DFT results

1. Nb3Ir3Ge2Si (P-62m): mBEEF (remark: doubtful: it includes the strain energy of another functional's geometry) formation energy -0.63 eV per atom
2. In4NP2As (P3m1): DFT (r2SCAN) formation energy -0.16 eV per atom
3. Os5Sn2Si (I4/mmm): DFT-PBEsol formation energy 0.39 eV per atom
4. Pd3FePt4 (P4/mmm): OFR2 (remark: doubtful: it includes the strain energy of another functional's geometry) formation energy -0.11 eV per atom
5. Mo3Pd5 (Pmm2): hybrid DFT (HSE06) formation energy -0.04 eV per atom
6. Y2Mn2Ga2C (C2/m): BEEF-vdW (remark: doubtful: it includes the strain energy of another functional's geometry) formation energy -0.41 eV per atom
7. La2ScAlO6 (C2/m): SevenNet-0+D3(BJ) (machine-learned potential) formation energy -3.55 eV per atom
8. Ti5In11 (P4mm): OFR2 formation energy -0.13 eV per atom
9. TaSi (Cmmm): DFT (r2SCAN) formation energy -0.21 eV per atom
10. La4PtSe3 (Cmmm): vdW-DF (remark: doubtful: it includes the strain energy of another functional's geometry) formation energy -1.80 eV per atom
11. In4P2BiSb (Pm), Pm ordered phase, 83% dissimilar pairs: PET-MAD-S 1.6 (machine-learned potential) formation energy -0.20 eV per atom
12. Sc4WMn5 (P4/mmm), spins ferromagnetic: hybrid DFT (HSE06) (remark: doubtful: it includes the strain energy of another functional's geometry) formation energy 0.51 eV per atom